compound, space group, theory, calculated energy gap [eV]
CsH2N, P1, DFT (LDA), 1.6